First-principles data

With LAK on r²SCAN geometries, we obtain for an O atom (bonded to 2 In and 1 Ga at 1.84 to 2.10 Å) in amorphous InGaZnO4 of low density (4.75 g/cm³) (defect-free, quenched sample 3) (remark: such values missed their lab check; a learned potential made the glass) a ¹⁷O quadrupolar coupling constant C_Q of 4.16 MHz.